First-principles data

When p-type conduction in brannerite-type magnesium metavanadate is calculated with HSE06 + spin-orbit coupling, the thermoelectric power (TEP) at 900 K with doping of 1e+18 per cubic centimetre is 826 μV/K, the thermoelectric power (TEP) at 900 K with doping of 1e+19 per cubic centimetre is 628 μV/K, the thermoelectric power (TEP) at 900 K with doping of 1e+20 per cubic centimetre is 430 μV/K and the thermoelectric power (TEP) at 900 K with doping of 1e+21 per cubic centimetre is 233 μV/K.

We ran HSE06 + spin-orbit coupling on electrons in IrAsS4 (C2/m) and found that its thermoelectric power (TEP) at 900 K with doping of 1e+18 per cubic centimetre is -447 μV/K, its thermoelectric power (TEP) at 900 K with doping of 1e+19 per cubic centimetre is -317 μV/K, its thermoelectric power (TEP) at 900 K with doping of 1e+20 per cubic centimetre is -154 μV/K and its thermoelectric power (TEP) at 900 K with doping of 1e+21 per cubic centimetre is -86 μV/K.

When p-type conduction in SrYAgTe2Se (Cmcm, no. 63) is calculated with r2SCAN + spin-orbit coupling (remark: The undoped crystal's own electrons and holes change the coefficient by 10 μV/K or more up to 10¹⁸ per cm³ at 900 K, and the second set's often at heavier doping and lower temperature too. Those values hang on the gap, and on giving electrons and holes the same relaxation time. r2SCAN usually makes a gap too narrow. HSE06 gives these bands a gap of 1.37 eV), the thermoelectric power (TEP) at 900 K with doping of 1e+18 per cubic centimetre is 599 μV/K, the thermoelectric power (TEP) at 900 K with doping of 1e+19 per cubic centimetre is 414 μV/K, the thermoelectric power (TEP) at 900 K with doping of 1e+20 per cubic centimetre is 227 μV/K and the thermoelectric power (TEP) at 900 K with doping of 1e+21 per cubic centimetre is 82 μV/K.

We ran r2SCAN + spin-orbit coupling on p-type conduction in LaScGeO5 (C2/c, no. 15) and found that its thermoelectric power (TEP) at 900 K with doping of 1e+18 per cubic centimetre is 851 μV/K, its thermoelectric power (TEP) at 900 K with doping of 1e+19 per cubic centimetre is 653 μV/K, its thermoelectric power (TEP) at 900 K with doping of 1e+20 per cubic centimetre is 455 μV/K and its thermoelectric power (TEP) at 900 K with doping of 1e+21 per cubic centimetre is 261 μV/K.

When p-type conduction in Y3PO3 (C2/m, no. 12) is calculated with r2SCAN + spin-orbit coupling, the thermoelectric power (TEP) at 900 K with doping of 1e+18 per cubic centimetre is 690 μV/K, the thermoelectric power (TEP) at 900 K with doping of 1e+19 per cubic centimetre is 492 μV/K, the thermoelectric power (TEP) at 900 K with doping of 1e+20 per cubic centimetre is 295 μV/K and the thermoelectric power (TEP) at 900 K with doping of 1e+21 per cubic centimetre is 103 μV/K.

When electrons in AgHg2BS4 (Pmn21) is calculated with HSE06 + spin-orbit coupling, the thermoelectric power (TEP) at 900 K with doping of 1e+18 per cubic centimetre is -416 μV/K, the thermoelectric power (TEP) at 900 K with doping of 1e+19 per cubic centimetre is -226 μV/K and the thermoelectric power (TEP) at 900 K with doping of 1e+20 per cubic centimetre is -82 μV/K.

When electrons as charge carriers in RbNbB2O6 (Pmn21, no. 31) is calculated with HSE06 + spin-orbit coupling, the thermoelectric power (TEP) at 900 K with doping of 1e+18 per cubic centimetre is -705 μV/K, the thermoelectric power (TEP) at 900 K with doping of 1e+19 per cubic centimetre is -507 μV/K, the thermoelectric power (TEP) at 900 K with doping of 1e+20 per cubic centimetre is -313 μV/K and the thermoelectric power (TEP) at 900 K with doping of 1e+21 per cubic centimetre is -134 μV/K.

We ran r2SCAN + spin-orbit coupling on p-type conduction in ordered Ba0.75Sr0.25S (Cmmm, no. 65) and found that its thermoelectric power (TEP) at 900 K with doping of 1e+18 per cubic centimetre is 800 μV/K, its thermoelectric power (TEP) at 900 K with doping of 1e+19 per cubic centimetre is 601 μV/K, its thermoelectric power (TEP) at 900 K with doping of 1e+20 per cubic centimetre is 404 μV/K and its thermoelectric power (TEP) at 900 K with doping of 1e+21 per cubic centimetre is 216 μV/K.

We ran HSE06 + spin-orbit coupling on electrons in AgCuIn2Sn2S8 (Imm2) and found that its thermoelectric power (TEP) at 900 K with doping of 1e+18 per cubic centimetre is -508 μV/K, its thermoelectric power (TEP) at 900 K with doping of 1e+19 per cubic centimetre is -318 μV/K and its thermoelectric power (TEP) at 900 K with doping of 1e+20 per cubic centimetre is -171 μV/K.

When electrons in LaBiOS2 (P4/nmm) is calculated with r2SCAN + spin-orbit coupling (remark: The undoped crystal's own electrons and holes change the coefficient by 10 μV/K or more up to 10¹⁸ per cm³ at 600 K and up to 10¹⁹ at 900 K, and the second set's often at heavier doping and lower temperature too. Those values hang on the gap, and on giving electrons and holes the same relaxation time. r2SCAN usually makes a gap too narrow. HSE06 gives these bands a gap of 0.68 eV), the thermoelectric power (TEP) at 900 K with doping of 1e+18 per cubic centimetre is -152 μV/K, the thermoelectric power (TEP) at 900 K with doping of 1e+19 per cubic centimetre is -269 μV/K, the thermoelectric power (TEP) at 900 K with doping of 1e+20 per cubic centimetre is -179 μV/K and the thermoelectric power (TEP) at 900 K with doping of 1e+21 per cubic centimetre is -61 μV/K.

We ran HSE06 + spin-orbit coupling on electrons as charge carriers in PtSnSe4 (C2/m, no. 12) and found that its thermoelectric power (TEP) at 900 K with doping of 1e+18 per cubic centimetre is -623 μV/K, its thermoelectric power (TEP) at 900 K with doping of 1e+19 per cubic centimetre is -539 μV/K, its thermoelectric power (TEP) at 900 K with doping of 1e+20 per cubic centimetre is -346 μV/K and its thermoelectric power (TEP) at 900 K with doping of 1e+21 per cubic centimetre is -166 μV/K.

When p-type conduction in GaSiTe3 (P-31m, no. 162) is calculated with HSE06 + spin-orbit coupling, the thermoelectric power (TEP) at 900 K with doping of 1e+18 per cubic centimetre is -67 μV/K, the thermoelectric power (TEP) at 900 K with doping of 1e+19 per cubic centimetre is 152 μV/K, the thermoelectric power (TEP) at 900 K with doping of 1e+20 per cubic centimetre is 256 μV/K and the thermoelectric power (TEP) at 900 K with doping of 1e+21 per cubic centimetre is 134 μV/K.